In4Sb2AsP (P-42m), neutral P-on-Sb antisite, 32-atom cell / PBE / mean outward shift of the defect site's first shell of neighbours: -0.202 Å / largest shift of a host atom: 0.203 Å